Calculated properties

The complex formed by Nb incorporated on the Hf sublattice and an O vacancy in monoclinic hafnia [P2_1/c] (O site surrounded by 4 Hf atoms averaging 2.20 Å away, m_tot(q = 0) = 1 μB, m_tot(q = -1) = 2 μB) was studied in DD-r²SCAN + one-dimensional multiphonon theory with HSE06 coupling (remark: such values missed their lab check badly, and real capture can be far faster), where its electron capture cross section by direct multiphonon emission at 300 K for the defect in charge state 0 equals 7.2e-18 cm².